Formula & Symmetry & Functional & Result \\
\hline
NaBiZn2F8 & Cmmm & r2SCAN & electric field gradient V$_{zz}$ at Na 0.62 ×10²¹ V/m²; electric field gradient asymmetry η at the sodium nucleus 0.88; magnitude of e²qQ/h at the Na site 1.57 MHz; highest-frequency Na NQR line 0.879 MHz; electric field gradient V$_{zz}$ at Bi 5.86 ×10²¹ V/m²; electric field gradient asymmetry η at the bismuth nucleus 0.78 \\
La2Ir2Cu & C2/c & r2SCAN & unscreened Drude plasma energy 2.84 eV; smallest principal Drude plasma energy ħω_p 2.50 eV; lowest plasmon energy ħω_pl 12.28 eV; α$_s$ (opaque sample) 45 %; visible light transmittance of a 10 nm film 22 %; width of the hyperbolic region 0.00 eV \\